{"compound": "Si2GeO6", "space_group": "C222, orthorhombic", "method": "DFT-HSE06", "theoretical bandgap energy [eV]": 6.55}